Computed values

At the HSE level, TaMoO$_4$ [P$\bar{4}$2$_1$m] shows a theoretical minimum direct energy gap of 2.08 eV and a crystallographic density D$_x$ of 7.99 g/cm3. At the r2SCAN+rVV10 level, Ga$_4$Cr$_5$Se$_{12}$ [P2/m] shows a volume per atom of 22.2 A^3/atom.